Simulation summary

We ran LDA on SiWO5 in C2/c, no. 15 (remark: doubtful: it includes the strain energy of another functional's geometry) and found that its formation energy per atom is -2.69 eV/atom.
When In2SeS in Cm, no. 8 is calculated with HSE06+D3(BJ) (remark: doubtful: it includes the strain energy of another functional's geometry), the formation energy per atom is -0.64 eV/atom.
When AgCu2Al in I4/mmm, no. 139 is calculated with WC, the formation energy per atom is -0.11 eV/atom.
When NaAlS2 in R-3m, no. 166 is calculated with RPA@r²SCAN, the formation energy per atom is -1.55 eV/atom.
When Ba6In4AsP7 in P1, no. 1 is calculated with PBEsol, the formation energy per atom is -0.84 eV/atom.
When LaSc2NC2 in P-3m1, no. 164 is calculated with PBEsol, the formation energy per atom is -0.44 eV/atom.
We ran TM on Mg3NBi in Pm-3m and found that its formation energy per atom is -0.57 eV/atom.
We ran SCAN on Mg4AgAl in I422 and found that its formation energy per atom is -0.12 eV/atom.
We ran HSE06+D3(BJ) on Hf2InN2 in P2/m, no. 10 and found that its formation energy per atom is -1.15 eV/atom.
When NbWTi2Si4 in Pmm2 is calculated with r²SCAN+D3(BJ)+SOC (remark: doubtful: it includes the strain energy of another functional's geometry), the formation energy per atom is -0.34 eV/atom.
When BaCdTe2 in I-4m2, no. 119 is calculated with PBEsol, the formation energy per atom is -1.01 eV/atom.
When Hg5S4Te in I-4 is calculated with PBEsol, the formation energy per atom is -0.18 eV/atom.